DFT results

Compound, Symmetry, System, Theory, Remark, Result
CsKSe, "R-3m, rhombohedral", -, HSE06, -, theoretical Eg^dir 2.948 eV
MnPd2In, Fm-3m, at 2.5 GPa, PBEsol, without LO-TO splitting, maximum zone-center phonon frequency (no LO-TO splitting) 196 1/cm
K₂ThBr₆, "P-31m, trigonal", uniaxial [11-20] strain of -2%, r²SCAN+D3(BJ), without LO-TO splitting, maximum zone-center phonon frequency (no LO-TO splitting) 178 1/cm
YNbO4, C2/m, -, HISS, -, electron effective mass 1.14 m₀
CaAgP, "P6₃/mmc, hexagonal", -, r²SCAN, -, highest zone-center phonon frequency of the computed cell 311.3 1/cm
MgZnGe2As4, I-4, -, HSE06, -, theoretical band gap Eg 1.15 eV
Ta3MoSi2C2, P3m1, on the lattice of Ta3MoGa2C2, r²SCAN+SOC, -, density of states within about 0.2 eV of the Fermi energy 0.495 states/eV per atom
Ba₂Sr₂AsSbI₂, "P2/m, monoclinic", using the Ba₂Sr₂AsSbBr₂ cell parameters, PBEsol, -, lowest zone-center optical phonon frequency (negative if imaginary) 36.55 1/cm